Relaxed structures from a DFT study of Al on Hf's site next to Ti on Hf's site in HfZrO4 (Pc)

They can include metastable forms and reference structures, such as a clean host or a free molecule. Learned potentials proposed many of the starting structures, and made any amorphous part.

A periodic cell (AlHf22O96TiZr24, charge -1), relaxed in HSE06:
144
Lattice="-5.2703 -10.0914 5.0721 -5.2277 5.0457 -10.1443 5.2845 -5.0457 -10.1443" pbc="T T T"
Zr -0.118 -1.261 -17.672
O -1.72 -5.205 -16.563
O -1.37 0.118 -16.443
O -0.66 -2.37 -15.906
Ti -2.335 -6.313 -15.183
Hf -2.374 -1.25 -15.192
Al 0.375 -3.742 -15.059
O -3.708 -5.28 -14.078
O -1.049 -4.804 -14.113
O -3.779 -0.2 -13.954
O -1.144 0.168 -13.93
O -1.873 -7.179 -13.458
O -4.514 -7.919 -13.381
O -4.504 -2.902 -13.414
O 0.738 -2.86 -13.427
O -1.899 -2.166 -13.373
Zr -0.098 -6.151 -12.777
Zr -2.712 -3.914 -12.785
Zr -2.737 -8.887 -12.67
Zr -5.369 -6.236 -12.684
Zr 2.52 -3.859 -12.664
Zr -0.112 -1.203 -12.66
Zr -2.749 1.166 -12.68
O -3.99 -5.23 -11.461
O -1.364 -4.853 -11.48
O -4.017 -10.268 -11.391
O -1.393 -9.914 -11.402
O 1.245 -5.232 -11.412
O 3.87 -4.872 -11.374
O -4.014 -0.191 -11.393
O -1.408 0.189 -11.382
O -3.324 -7.895 -10.871
O -5.955 -7.252 -10.885
O -0.704 -7.236 -10.931
O -3.307 -2.87 -10.876
O 1.92 -2.844 -10.885
O -5.951 -2.205 -10.91
O -3.339 2.216 -10.9
O -0.689 -2.182 -10.845
Hf 0.19 -8.896 -10.16
Hf -2.406 -6.214 -10.183
Hf -5.034 -3.856 -10.153
Hf 0.209 -3.868 -10.154
Hf -2.445 -11.261 -10.13
Hf -5.059 -8.92 -10.132
Hf 2.836 -6.239 -10.115
Hf -2.439 -1.188 -10.127
Hf -5.054 1.158 -10.134
O -3.801 -10.256 -8.863
O -1.181 -9.888 -8.874
O -3.803 -5.224 -8.907
O 1.463 -5.205 -8.884
O -6.423 -4.878 -8.873
O -1.175 -4.866 -8.917
O -6.426 0.19 -8.858
O -1.173 0.171 -8.85
O 4.104 -4.887 -8.842
O -3.805 -0.186 -8.832
O 0.715 -7.874 -8.395
O -1.917 -7.213 -8.369
O -7.147 -2.222 -8.402
O -4.518 2.207 -8.39
O -1.918 -12.268 -8.345
O -4.548 -7.902 -8.343
O -7.158 -7.238 -8.346
O 3.342 -7.232 -8.312
O -4.55 -2.854 -8.341
O 0.732 -2.861 -8.341
O -1.901 -2.189 -8.336
Zr -0.164 -11.264 -7.609
Zr -2.777 -8.888 -7.597
Zr 2.439 -8.946 -7.571
Zr -5.402 -6.229 -7.599
Zr -0.14 -6.219 -7.623
Zr -2.792 -3.854 -7.627
Zr 2.499 -3.881 -7.583
Zr -8.003 -3.838 -7.596
Zr -0.152 -1.192 -7.588
Zr -5.436 -1.155 -7.51
Zr -2.84 1.192 -7.528
O 1 -10.115 -6.447
O -4.069 -10.263 -6.313
O -1.506 -9.923 -6.314
O -9.288 -5.16 -6.304
O -4.03 -5.213 -6.343
O 1.217 -5.227 -6.341
O -6.672 -4.86 -6.315
O -1.413 -4.848 -6.348
O -4.246 -0.006 -6.257
O -1.461 0.159 -6.304
O -0.723 -12.293 -5.793
O -3.366 -7.877 -5.804
O 1.891 -7.89 -5.793
O -5.975 -7.229 -5.784
O -0.736 -7.241 -5.844
O 1.927 -2.857 -5.795
O -3.369 -2.797 -5.843
O -8.571 -2.704 -5.759
O -0.71 -2.196 -5.785
O -5.987 -2.227 -5.737
O -3.368 2.212 -5.741
Hf -2.466 -11.273 -5.055
Hf -5.097 -8.92 -5.052
Hf 0.142 -8.912 -5.082
Hf -2.444 -6.216 -5.085
Hf -5.064 -3.881 -5.054
Hf 0.19 -3.877 -5.074
Hf 0.173 -13.947 -5.025
Hf -7.713 -6.228 -5.043
Hf -2.461 -1.176 -5.03
O -3.812 -10.261 -3.785
O -1.176 -9.936 -3.795
O -9.045 -5.198 -3.786
O -3.805 -5.22 -3.811
O -6.431 -4.864 -3.788
O -1.18 -4.881 -3.811
O -3.774 -0.128 -3.803
O -1.158 0.172 -3.776
O -1.914 -12.295 -3.268
O -4.545 -7.907 -3.261
O -1.902 -7.248 -3.302
O 0.712 -2.87 -3.273
O -4.514 -2.838 -3.295
O -1.903 -2.18 -3.267
O -7.192 -7.234 -3.242
Zr -2.78 -8.902 -2.517
Zr -0.135 -6.251 -2.541
Zr -5.417 -6.241 -2.517
Zr -2.775 -3.863 -2.524
Zr -0.131 -1.186 -2.502
O -1.412 -9.917 -1.255
O -4.047 -5.217 -1.28
O -1.403 -4.871 -1.262
O -4.059 -10.268 -1.24
O -3.358 -7.889 -0.733
O -5.985 -7.246 -0.716
O -3.338 -2.86 -0.732
O -0.721 -2.204 -0.726
Hf -2.452 -11.266 0.012
Hf -5.085 -8.91 0.03
Hf -2.447 -6.218 0.009
O -3.838 -5.233 1.232
O -3.808 -10.265 1.291
O -4.554 -7.911 1.817

A periodic cell (AlHf22O96TiZr24, charge -2, net moment 1 μB), relaxed in HSE06:
144
Lattice="-5.2703 -10.0914 5.0721 -5.2277 5.0457 -10.1443 5.2845 -5.0457 -10.1443" pbc="T T T"
Zr -0.102 -1.254 -17.669
O -1.647 -5.086 -16.657
O -1.368 0.128 -16.443
O -0.651 -2.334 -15.893
Hf -2.449 -6.213 -15.22
Hf -2.368 -1.252 -15.199
Al 0.386 -3.753 -15.083
O -1.092 -4.784 -14.118
O -3.772 -0.2 -13.958
O -3.791 -5.213 -13.941
O -1.138 0.164 -13.932
O -4.502 -7.886 -13.414
O -1.875 -7.179 -13.401
O -4.518 -2.863 -13.418
O 0.734 -2.868 -13.434
O -1.903 -2.151 -13.365
Zr -0.093 -6.136 -12.802
Zr -2.736 -8.878 -12.669
Zr -5.377 -6.222 -12.663
Zr -2.733 -3.859 -12.708
Zr 2.509 -3.898 -12.719
Zr -0.1 -1.209 -12.665
Zr -2.742 1.166 -12.687
O -1.357 -4.845 -11.473
O -4.012 -10.255 -11.388
O -1.386 -9.901 -11.396
O -4.002 -5.221 -11.397
O 1.258 -5.238 -11.437
O 3.872 -4.871 -11.375
O -4.009 -0.19 -11.4
O -1.39 0.191 -11.384
O -3.321 -7.887 -10.86
O -5.949 -7.253 -10.877
O -0.688 -7.215 -10.89
O -3.312 -2.85 -10.878
O 1.925 -2.852 -10.894
O -5.955 -2.207 -10.903
O -0.687 -2.186 -10.859
O -3.316 2.199 -10.905
Hf 0.183 -8.887 -10.156
Hf -2.405 -6.199 -10.162
Hf 0.219 -3.869 -10.159
Hf -2.429 -11.252 -10.123
Hf -5.053 -8.915 -10.124
Hf 2.845 -6.232 -10.128
Hf -5.038 -3.849 -10.113
Hf -2.427 -1.168 -10.128
Hf -5.041 1.169 -10.143
O -3.794 -10.255 -8.86
O -1.173 -9.895 -8.863
O -3.789 -5.212 -8.86
O 1.466 -5.218 -8.896
O -6.416 -4.89 -8.873
O -1.159 -4.869 -8.914
O -6.428 0.19 -8.923
O 4.103 -4.891 -8.837
O -3.795 -0.183 -8.843
O -1.174 0.174 -8.841
O 0.692 -7.895 -8.36
O -1.922 -7.217 -8.356
O 0.742 -2.867 -8.351
O -7.162 -2.222 -8.402
O -1.894 -2.195 -8.373
O -4.512 2.229 -8.413
O -1.912 -12.263 -8.331
O -4.543 -7.906 -8.33
O -7.15 -7.242 -8.346
O 3.347 -7.227 -8.317
O -4.541 -2.845 -8.34
Zr -0.157 -11.283 -7.597
Zr -2.771 -8.892 -7.59
Zr 2.452 -8.918 -7.611
Zr -5.39 -6.22 -7.582
Zr -0.151 -6.215 -7.623
Zr -8.013 -3.852 -7.596
Zr 2.503 -3.885 -7.593
Zr -2.791 -3.803 -7.559
Zr -0.174 -1.209 -7.569
Zr -5.422 -1.115 -7.535
Zr -2.845 1.172 -7.483
O 1.227 -5.24 -6.351
O -4.367 0.146 -6.355
O -4.047 -10.271 -6.315
O 1.097 -10.249 -6.314
O -1.459 -9.919 -6.313
O -9.291 -5.236 -6.31
O -4.034 -5.21 -6.311
O -6.669 -4.878 -6.324
O -1.41 -4.883 -6.349
O -1.482 0.114 -6.269
O -0.725 -12.296 -5.781
O -3.358 -7.887 -5.798
O 1.893 -7.912 -5.792
O -5.964 -7.236 -5.77
O -0.734 -7.247 -5.827
O 1.942 -2.869 -5.798
O -8.62 -2.849 -5.819
O -3.35 -2.785 -5.814
O -0.7 -2.261 -5.839
O -5.994 -2.218 -5.786
O -3.353 2.238 -5.726
Hf -2.46 -11.286 -5.057
Hf 0.142 -8.908 -5.062
Hf -2.452 -6.217 -5.074
Hf 0.195 -3.889 -5.083
Hf -5.046 -3.828 -5.057
Hf 0.179 -13.975 -5.049
Hf -5.091 -8.929 -5.045
Hf -7.707 -6.232 -5.037
Ti -2.32 -1.226 -4.935
O -3.792 -0.14 -3.869
O -3.814 -10.266 -3.788
O -1.194 -9.925 -3.788
O -9.05 -5.189 -3.786
O -3.805 -5.22 -3.793
O -6.434 -4.855 -3.793
O -1.184 -4.876 -3.82
O -1.158 0.192 -3.744
O -1.911 -12.29 -3.26
O -4.548 -7.906 -3.262
O -1.914 -7.243 -3.29
O -4.536 -2.851 -3.255
O 0.719 -2.875 -3.286
O -1.897 -2.184 -3.255
O -7.197 -7.227 -3.225
Zr -2.792 -8.907 -2.515
Zr -5.425 -6.234 -2.526
Zr -0.149 -6.232 -2.539
Zr -2.784 -3.862 -2.522
Zr -0.134 -1.191 -2.517
O -4.052 -5.221 -1.262
O -1.412 -4.878 -1.285
O -4.068 -10.277 -1.243
O -1.424 -9.921 -1.249
O -3.367 -7.9 -0.732
O -5.986 -7.249 -0.721
O -3.332 -2.869 -0.704
O -0.724 -2.211 -0.733
Hf -2.454 -11.274 0.014
Hf -5.111 -8.929 0.021
Hf -2.455 -6.224 0.005
O -3.816 -10.273 1.279
O -3.845 -5.239 1.266
O -4.57 -7.915 1.802

A periodic cell (AlHf22O96TiZr24, charge -3, net moment 2 μB), relaxed in HSE06:
144
Lattice="-5.2703 -10.0914 5.0721 -5.2277 5.0457 -10.1443 5.2845 -5.0457 -10.1443" pbc="T T T"
Zr -0.099 -1.262 -17.669
O -1.619 -5.072 -16.647
O -1.362 0.121 -16.444
O -0.641 -2.342 -15.889
Hf -2.443 -6.212 -15.225
Hf -2.368 -1.251 -15.199
Al 0.404 -3.762 -15.064
O -1.131 -4.774 -14.104
O -3.775 -0.206 -13.959
O -3.804 -5.224 -13.947
O -1.143 0.172 -13.942
O -4.506 -7.899 -13.406
O -1.882 -7.18 -13.399
O -4.523 -2.868 -13.42
O 0.734 -2.831 -13.438
O -1.91 -2.146 -13.366
Zr -0.101 -6.133 -12.792
Zr -2.737 -8.884 -12.672
Zr -5.373 -6.224 -12.669
Zr -2.732 -3.865 -12.72
Zr 2.504 -3.901 -12.721
Zr -0.105 -1.195 -12.67
Zr -2.752 1.169 -12.695
O -1.358 -4.844 -11.471
O -4.009 -10.262 -11.389
O -1.387 -9.89 -11.393
O -3.992 -5.229 -11.405
O 1.26 -5.242 -11.417
O 3.873 -4.862 -11.363
O -4.01 -0.191 -11.404
O -1.391 0.191 -11.4
O -3.318 -7.89 -10.858
O -5.943 -7.249 -10.874
O -0.686 -7.216 -10.881
O -3.314 -2.856 -10.889
O 1.932 -2.854 -10.886
O -5.954 -2.202 -10.905
O -0.684 -2.188 -10.87
O -3.308 2.187 -10.894
Hf 0.186 -8.891 -10.152
Hf -2.402 -6.199 -10.16
Hf 0.224 -3.865 -10.15
Hf -2.423 -11.256 -10.115
Hf -5.049 -8.916 -10.129
Hf 2.849 -6.232 -10.127
Hf -5.036 -3.852 -10.127
Hf -2.426 -1.171 -10.14
Hf -5.037 1.171 -10.138
O -3.794 -10.24 -8.864
O -1.172 -9.886 -8.858
O -3.796 -5.212 -8.869
O 1.471 -5.225 -8.885
O -6.426 -4.886 -8.879
O -1.148 -4.883 -8.92
O -6.424 0.186 -8.919
O -1.186 0.157 -8.878
O 4.102 -4.89 -8.831
O -3.794 -0.191 -8.844
O 0.759 -2.866 -8.357
O -4.551 -2.841 -8.361
O -7.165 -2.219 -8.396
O -1.889 -2.212 -8.397
O -4.509 2.213 -8.393
O -1.927 -12.235 -8.304
O -4.546 -7.907 -8.327
O 0.691 -7.902 -8.347
O -7.157 -7.237 -8.342
O -1.927 -7.216 -8.349
O 3.345 -7.227 -8.303
Zr -0.158 -11.289 -7.599
Zr -2.768 -8.892 -7.587
Zr 2.458 -8.923 -7.61
Zr -5.398 -6.223 -7.591
Zr -0.148 -6.216 -7.62
Zr -8.026 -3.854 -7.599
Zr 2.503 -3.885 -7.591
Zr -2.803 -3.799 -7.551
Zr -0.183 -1.201 -7.563
Zr -5.41 -1.123 -7.533
Zr -2.82 1.154 -7.48
O -1.414 -4.892 -6.355
O -4.045 -10.274 -6.319
O 1.112 -10.253 -6.319
O -1.453 -9.918 -6.31
O -4.04 -5.261 -6.318
O -9.288 -5.242 -6.316
O 1.225 -5.238 -6.348
O -6.669 -4.879 -6.325
O -4.298 0.09 -6.326
O -1.327 0.256 -6.333
O -0.682 -2.265 -5.88
O -0.715 -12.291 -5.768
O -3.35 -7.903 -5.786
O 1.897 -7.916 -5.787
O -5.967 -7.24 -5.769
O -0.733 -7.25 -5.823
O -8.617 -2.856 -5.809
O -3.4 -2.866 -5.849
O 1.96 -2.884 -5.786
O -5.999 -2.219 -5.783
O -3.337 2.224 -5.715
Hf 0.18 -13.986 -5.054
Hf -2.459 -11.288 -5.058
Hf 0.143 -8.912 -5.066
Hf -2.458 -6.216 -5.077
Hf 0.184 -3.872 -5.09
Hf -5.049 -3.848 -5.065
Hf -5.092 -8.932 -5.047
Hf -7.708 -6.236 -5.038
Ti -2.412 -1.16 -4.994
O -3.814 -10.261 -3.796
O -1.195 -9.922 -3.79
O -9.055 -5.201 -3.787
O -3.814 -5.223 -3.797
O -6.446 -4.865 -3.786
O -1.188 -4.873 -3.827
O -3.882 -0.09 -3.826
O -1.178 0.256 -3.729
O -1.909 -12.284 -3.253
O -4.554 -7.912 -3.254
O -1.917 -7.238 -3.287
O 0.721 -2.874 -3.289
O -4.542 -2.847 -3.261
O -7.194 -7.233 -3.214
O -1.886 -2.182 -3.16
Zr -2.787 -8.912 -2.52
Zr -5.422 -6.234 -2.512
Zr -0.152 -6.226 -2.545
Zr -2.781 -3.84 -2.527
Zr -0.176 -1.187 -2.538
O -1.401 -9.914 -1.254
O -4.048 -5.22 -1.258
O -1.406 -4.871 -1.284
O -4.012 -10.303 -1.249
O -3.36 -7.902 -0.738
O -5.957 -7.198 -0.675
O -3.33 -2.875 -0.681
O -0.702 -2.192 -0.688
Hf -2.454 -11.269 0.005
Hf -5.108 -8.943 0.003
Hf -2.452 -6.224 0.001
O -3.831 -10.272 1.268
O -3.841 -5.238 1.266
O -4.565 -7.908 1.817

A periodic cell (AlHf22O96TiZr24, charge -1), relaxed in DD-r2SCAN (20.5% exact exchange):
144
Lattice="-5.2573 -10.0683 5.0593 -5.2122 5.0342 -10.1186 5.2723 -5.0342 -10.1186" pbc="T T T"
Zr -0.108 -1.251 -17.629
O -1.693 -5.181 -16.514
O -1.352 0.122 -16.398
O -0.651 -2.365 -15.853
Hf -2.363 -1.243 -15.152
Ti -2.337 -6.282 -15.146
Al 0.377 -3.734 -15.012
O -1.052 -4.784 -14.076
O -3.706 -5.273 -14.03
O -3.772 -0.206 -13.918
O -1.145 0.175 -13.895
O -1.875 -7.149 -13.412
O -4.497 -2.906 -13.366
O 0.733 -2.861 -13.378
O -4.506 -7.91 -13.335
O -1.897 -2.149 -13.326
Zr -0.097 -6.137 -12.742
Zr -2.699 -3.902 -12.746
Zr -2.724 -8.865 -12.634
Zr -5.349 -6.218 -12.649
Zr 2.518 -3.849 -12.629
Zr -0.107 -1.196 -12.623
Zr -2.737 1.163 -12.645
O -3.994 -10.247 -11.357
O -1.377 -9.887 -11.368
O -3.968 -5.221 -11.424
O 1.254 -5.224 -11.378
O -1.348 -4.836 -11.444
O -3.991 -0.193 -11.36
O 3.872 -4.856 -11.342
O -1.391 0.193 -11.349
O -0.696 -7.216 -10.888
O -5.929 -2.196 -10.867
O -3.322 2.207 -10.858
O -3.309 -7.879 -10.827
O -5.933 -7.232 -10.842
O -3.291 -2.866 -10.833
O 1.922 -2.841 -10.84
O -0.68 -2.172 -10.8
Hf -2.398 -6.196 -10.153
Hf -2.434 -11.234 -10.101
Hf -5.042 -8.901 -10.103
Hf 0.193 -8.877 -10.128
Hf 2.831 -6.22 -10.088
Hf 0.211 -3.862 -10.125
Hf -5.019 -3.849 -10.123
Hf -2.429 -1.181 -10.098
Hf -5.038 1.155 -10.106
O -3.798 -5.22 -8.881
O 1.454 -5.2 -8.859
O -1.177 -4.846 -8.891
O -3.794 -10.239 -8.839
O -1.18 -9.859 -8.849
O -6.41 -4.86 -8.849
O 4.088 -4.866 -8.82
O -3.798 -0.192 -8.808
O -6.411 0.197 -8.834
O -1.177 0.181 -8.826
O 0.709 -7.868 -8.355
O -7.13 -2.207 -8.369
O -4.508 2.193 -8.357
O -1.917 -12.227 -8.308
O -4.539 -7.894 -8.308
O -7.143 -7.211 -8.312
O -1.915 -7.185 -8.334
O 3.33 -7.204 -8.28
O -4.542 -2.859 -8.308
O 0.725 -2.866 -8.304
O -1.901 -2.172 -8.301
Zr -0.155 -11.237 -7.584
Zr -2.764 -8.869 -7.574
Zr -5.383 -6.213 -7.576
Zr -0.135 -6.204 -7.598
Zr 2.497 -3.873 -7.561
Zr -7.978 -3.829 -7.574
Zr -2.779 -3.847 -7.603
Zr -0.147 -1.188 -7.565
Zr 2.442 -8.923 -7.548
Zr -5.414 -1.154 -7.487
Zr -2.826 1.188 -7.506
O 1.024 -10.114 -6.406
O -4.043 -10.242 -6.292
O -1.483 -9.895 -6.294
O -9.252 -5.154 -6.283
O -4.008 -5.204 -6.321
O 1.228 -5.22 -6.319
O -6.643 -4.846 -6.295
O -1.398 -4.834 -6.327
O -1.442 0.165 -6.284
O -4.213 -0.018 -6.233
O -0.718 -12.261 -5.762
O -3.351 -7.863 -5.772
O 1.891 -7.877 -5.761
O -5.953 -7.208 -5.751
O -0.728 -7.22 -5.811
O 1.927 -2.854 -5.763
O -3.356 -2.794 -5.814
O -0.705 -2.186 -5.754
O -8.546 -2.704 -5.733
O -5.971 -2.218 -5.707
O -3.355 2.201 -5.708
Hf 0.146 -8.896 -5.065
Hf -2.436 -6.198 -5.067
Hf 0.191 -3.869 -5.058
Hf 0.177 -13.916 -5.011
Hf -2.456 -11.244 -5.039
Hf -5.08 -8.9 -5.035
Hf -7.691 -6.21 -5.027
Hf -5.051 -3.872 -5.039
Hf -2.458 -1.164 -5.019
O -3.808 -10.245 -3.774
O -1.18 -9.904 -3.784
O -9.029 -5.195 -3.773
O -3.802 -5.214 -3.798
O -1.183 -4.86 -3.799
O -6.421 -4.844 -3.778
O -3.771 -0.128 -3.792
O -1.162 0.181 -3.767
O -1.903 -7.218 -3.279
O 0.704 -2.874 -3.252
O -4.509 -2.841 -3.272
O -1.915 -12.253 -3.245
O -4.538 -7.899 -3.238
O -7.177 -7.205 -3.22
O -1.907 -2.161 -3.246
Zr -2.769 -8.883 -2.508
Zr -5.399 -6.223 -2.508
Zr -0.132 -6.235 -2.531
Zr -2.765 -3.853 -2.515
Zr -0.129 -1.181 -2.495
O -4.026 -5.209 -1.269
O -1.39 -4.856 -1.254
O -4.037 -10.248 -1.233
O -1.397 -9.89 -1.247
O -3.344 -7.874 -0.716
O -5.965 -7.225 -0.698
O -3.325 -2.857 -0.712
O -0.715 -2.196 -0.71
Hf -2.444 -11.238 0.014
Hf -5.07 -8.892 0.031
Hf -2.439 -6.201 0.013
O -3.832 -5.227 1.237
O -3.806 -10.248 1.288
O -4.549 -7.903 1.825

A periodic cell (AlHf22O96TiZr24, charge -2, net moment 1 μB), relaxed in DD-r2SCAN (20.5% exact exchange):
144
Lattice="-5.2573 -10.0683 5.0593 -5.2122 5.0342 -10.1186 5.2723 -5.0342 -10.1186" pbc="T T T"
Zr -0.093 -1.247 -17.627
O -1.624 -5.067 -16.605
O -1.349 0.131 -16.399
O -0.641 -2.33 -15.843
Hf -2.437 -6.194 -15.181
Hf -2.357 -1.245 -15.16
Al 0.388 -3.746 -15.04
O -1.09 -4.766 -14.08
O -3.784 -5.208 -13.908
O -3.766 -0.206 -13.924
O -1.138 0.171 -13.899
O -4.493 -7.879 -13.368
O -1.875 -7.15 -13.354
O -4.509 -2.868 -13.372
O 0.731 -2.871 -13.389
O -1.9 -2.136 -13.322
Zr -0.087 -6.123 -12.764
Zr -2.718 -3.852 -12.677
Zr 2.508 -3.887 -12.683
Zr -2.73 1.163 -12.654
Zr -2.723 -8.859 -12.635
Zr -5.358 -6.205 -12.631
Zr -0.094 -1.203 -12.632
O -3.988 -10.235 -11.357
O -1.369 -9.875 -11.365
O -3.978 -5.212 -11.369
O 1.267 -5.229 -11.4
O -1.341 -4.829 -11.439
O -3.986 -0.192 -11.368
O -1.374 0.194 -11.355
O 3.875 -4.854 -11.345
O 1.927 -2.848 -10.851
O -5.933 -2.197 -10.864
O -3.3 2.191 -10.864
O -3.304 -7.873 -10.817
O -5.927 -7.232 -10.836
O -0.678 -7.195 -10.847
O -3.296 -2.848 -10.839
O -0.677 -2.177 -10.819
Hf -2.419 -11.226 -10.096
Hf -5.036 -8.897 -10.098
Hf 0.188 -8.87 -10.126
Hf -2.395 -6.183 -10.135
Hf 2.84 -6.213 -10.102
Hf 0.221 -3.862 -10.13
Hf -5.022 -3.843 -10.091
Hf -2.417 -1.162 -10.102
Hf -5.024 1.165 -10.116
O 1.457 -5.213 -8.871
O -6.403 -4.871 -8.852
O -1.162 -4.848 -8.889
O -6.412 0.197 -8.898
O -3.787 -10.239 -8.838
O -1.172 -9.865 -8.841
O -3.785 -5.209 -8.841
O 4.087 -4.871 -8.817
O -3.787 -0.19 -8.819
O -1.177 0.183 -8.821
O -7.144 -2.206 -8.369
O -4.502 2.213 -8.382
O -1.911 -12.222 -8.297
O -4.535 -7.899 -8.297
O 0.688 -7.888 -8.326
O -7.135 -7.214 -8.314
O -1.919 -7.189 -8.322
O 3.336 -7.198 -8.287
O 0.736 -2.871 -8.315
O -4.533 -2.849 -8.314
O -1.891 -2.18 -8.343
Zr -0.15 -11.255 -7.576
Zr -2.758 -8.873 -7.569
Zr 2.455 -8.897 -7.589
Zr -5.372 -6.205 -7.563
Zr -0.144 -6.199 -7.601
Zr 2.5 -3.876 -7.571
Zr -7.987 -3.843 -7.576
Zr -2.777 -3.799 -7.544
Zr -0.169 -1.201 -7.548
Zr -5.398 -1.116 -7.512
Zr -2.829 1.169 -7.463
O -4.024 -10.25 -6.297
O 1.109 -10.229 -6.296
O -1.442 -9.892 -6.295
O -9.254 -5.227 -6.293
O -4.011 -5.203 -6.295
O 1.236 -5.232 -6.33
O -6.639 -4.862 -6.305
O -1.394 -4.866 -6.329
O -4.332 0.131 -6.322
O -1.458 0.122 -6.257
O -0.717 -12.263 -5.752
O -3.342 -7.873 -5.769
O 1.895 -7.897 -5.763
O -0.725 -7.225 -5.798
O 1.942 -2.865 -5.767
O -8.592 -2.845 -5.791
O -3.343 -2.779 -5.8
O -5.975 -2.211 -5.757
O -0.695 -2.245 -5.806
O -5.942 -7.215 -5.742
O -3.338 2.227 -5.695
Hf -2.442 -6.2 -5.06
Hf 0.195 -3.879 -5.069
Hf 0.182 -13.944 -5.036
Hf -2.451 -11.256 -5.043
Hf -5.074 -8.91 -5.031
Hf 0.146 -8.89 -5.049
Hf -7.684 -6.215 -5.024
Hf -5.03 -3.823 -5.046
Ti -2.326 -1.216 -4.924
O -3.81 -10.25 -3.779
O -1.196 -9.893 -3.78
O -9.033 -5.187 -3.776
O -3.8 -5.214 -3.786
O -1.187 -4.854 -3.81
O -6.423 -4.836 -3.785
O -3.787 -0.146 -3.849
O -1.159 0.2 -3.739
O -1.913 -7.214 -3.271
O 0.71 -2.879 -3.265
O -1.912 -12.249 -3.24
O -4.54 -7.898 -3.242
O -7.181 -7.2 -3.206
O -4.528 -2.855 -3.239
O -1.902 -2.161 -3.235
Zr -2.78 -8.887 -2.508
Zr -5.405 -6.216 -2.518
Zr -0.144 -6.215 -2.532
Zr -2.771 -3.853 -2.515
Zr -0.131 -1.185 -2.511
O -4.029 -5.212 -1.256
O -1.396 -4.861 -1.278
O -4.042 -10.258 -1.238
O -1.407 -9.893 -1.244
O -3.352 -7.885 -0.717
O -5.964 -7.228 -0.706
O -3.318 -2.865 -0.689
O -0.717 -2.202 -0.718
Hf -2.445 -11.245 0.014
Hf -5.095 -8.912 0.02
Hf -2.445 -6.208 0.007
O -3.811 -10.256 1.275
O -3.838 -5.232 1.263
O -4.562 -7.906 1.808
